{"compound": "interstitial H in amorphous In-Ga-Zn oxide (In:Ga:Zn = 1:3:6)", "system": "154-atom sample no. 1", "method": "r2SCAN + transition-state theory", "remark": "a learned potential made the glass; the activation energy is too high, to judge by measurements", "log10 of the defect's diffusivity in cm²/s (at 100 °C, Fermi level at the conduction band minimum, with trapping at charge -1)": -15.8, "log10 of the defect's diffusivity in cm²/s (at 200 °C, Fermi level at the conduction band minimum, with trapping at charge -1)": -12.8, "log10 of the defect's diffusivity in cm²/s (at 300 °C, Fermi level at the conduction band minimum, with trapping at charge -1)": -10.9, "log10 of the defect's diffusivity in cm²/s (at 400 °C, Fermi level at the conduction band minimum, with trapping at charge -1)": -9.5}
{"compound": "interstitial hydrogen in amorphous indium gallium zinc oxide (In:Ga:Zn = 1:3:2)", "system": "model 3 (168 atoms/cell)", "method": "HSE06 (relaxed in HSE06) + transition-state theory with r2SCAN prefactors", "remark": "a learned potential made the glass; the activation energy is too high, to judge by measurements", "log10 of the defect's diffusivity in cm²/s (charge +1, at 100 °C)": -23.2, "log10 of the defect's diffusivity in cm²/s (charge +1, at 200 °C)": -18.8, "log10 of the defect's diffusivity in cm²/s (charge +1, at 300 °C)": -15.9, "log10 of the defect's diffusivity in cm²/s (charge +1, at 400 °C)": -13.8}